DFT results

Crystal  Space group  Case  Theory  Electron work function [eV]
Rh-Pt-Pd compound RhPt$_{3}$Pd$_{3}$  R$\bar{3}$  (10$\bar{1}$1) surface, thickness t = 11.4 Å  GGA-PBEsol  5.43